First-principles data

Compound, Symmetry, Theory, Remark, Bulk modulus [GPa]
InGa2Sb3, P63mc, GGA-PBE, -, 41
trigonal ZrCrSb2, "P-3m1, no. 164", SevenNet-l3i5 (machine-learned potential), not the ground state, 62